Simulation summary

HISS run on Zr2O in P-3m1 finished: calculated band gap = 0.00 eV
hybrid DFT (HSE06) run on ZnMoN2 in P63/mmc finished: calculated band gap = 0.94 eV